Simulation summary

Within DFT (PBEsol), hexagonal TiMoN2 (P-6m2) (-1% biaxial strain parallel to (0001)) is found to have a density of states within about 0.2 eV of the Fermi level of 0.327 states/eV per atom, a mean Fermi velocity of 2.119 10⁵ m/s, an energy relative to the unstrained cell of 4.738 meV/atom and a mean in-plane stress, positive in tension of -7.969 GPa.
Ta2TiVC4 (P2/m) was studied in DFT (PBEsol), where its density of states within about 0.2 eV of the Fermi level equals 0.394 states/eV per atom.